DFT results

compound  case  method  remark  ¹⁷O C_Q [MHz]
amorphous In-Ga-Zn-O (In:Ga:Zn = 4:2:3)  O atom (bonded to 1 In and 2 Ga; 2.89 Å from the defect) at an O vacancy holding one H (charge +1; as H on metal; the missing O was bonded to 2 In and 2 Ga; nearest metals Ga at 1.8 Å, Ga at 2.1 Å, In at 2.5 Å, In at 2.5 Å and Zn at 3.2 Å)  LAK on r2SCAN geometries  such values missed their lab check; a learned potential made the glass; the sign means little, as η is near 1  3.92
amorphous indium-gallium oxide (1:1 In:Ga)  O atom (bonded to 1 In and 2 Ga; 1.90 Å from the defect) at an O vacancy holding two H (charge +2; as one H on metal and a hydroxyl; the missing O was bonded to 2 In and 1 Ga; nearest metals Ga at 1.9 Å, In at 2.3 Å, In at 2.3 Å, Ga at 3.6 Å and In at 3.7 Å)  LAK on r2SCAN geometries  such values missed their lab check; a learned potential made the glass  4.47